First-principles data

According to PBEsol ΔSCF on r²SCAN+rVV10 geometries, a surface Si atom (bonded to 3 Si, and to Al of the adsorbate; level with the adsorbate-free surface's top heavy atom) beside the adsorbed product of the step Si-H* + AlCl3 → Si-AlCl2* + HCl on dimerized Si(100) (2×1) with a monolayer of H, one on each dimer atom (coverage 0.85 per nm²) (remark: its lab check passed, but had no case like this; the product may have lower forms) has a BE(Si 2p3/2) relative to E_vac of the surface prior to adsorption (single-line experimental calibration) of 104.04 eV and a Si 2p3/2 core-level shift with respect to the substrate line of 0.05 eV.